Calculated properties

crystal  symmetry  theory  remark  ΔE_mix vs. I4/mmm Fe8N and I4/mmm Ga8N [meV/atom]
Ga7FeN  I4mm  PBEsol  doubtful: the cell and its end members may not have kept one structure  66.95